Computed values

| formula | symmetry | case | method | remark | result |
|---|---|---|---|---|---|
| HfCo6Ge6 | P6/mmm | +2.4% (0001) biaxial strain | DFT (PBEsol) | - | DOS near E_F (about ±0.4 eV) 0.730 states/eV per atom; average in-plane stress (tensile positive) 7.625 GPa |
| HfZrMo2Si2 | Pmc2_1 | +0.8% (001) biaxial strain | DFT-LDA | - | DOS near E_F (about ±0.4 eV) 0.489 states/eV per atom |
| VNbO4 | I-4m2 | NM calculation | PBE+rVV10L | - | DOS near E_F (about ±0.4 eV) 0.466 states/eV per atom |
| Co4NiSi10 | R-3m | -4.5% (10-10) biaxial strain | DFT (PBE) | - | DOS near E_F (about ±0.4 eV) 0.284 states/eV per atom; E_strain 53.36 meV/atom; average in-plane stress (tensile positive) -15.61 GPa |
| MnVNP | Cc | +1.6% (001) biaxial strain | rev-vdW-DF2 | doubtful: the average over energy may be far from the value at the Fermi level itself, and can even change the other way | DOS near E_F (about ±0.4 eV) 0.806 states/eV per atom |
| LaAl3C3 | P6_3/mmc | - | r2SCAN+rVV10 | - | DOS near E_F (about ±0.4 eV) 0.118 states/eV per atom |
| TaW4GeSi9 | I4mm | +1% (001) biaxial strain | DFT (PBE) | - | DOS near E_F (about ±0.4 eV) 0.200 states/eV per atom; E_strain 3.935 meV/atom; average in-plane stress (tensile positive) 4.416 GPa |
| SnGeSi5C5 | Cm | -2% biaxial strain in the (001) plane | GFN1-xTB (tight binding) | - | DOS near E_F (about ±0.4 eV) 0.179 states/eV per atom |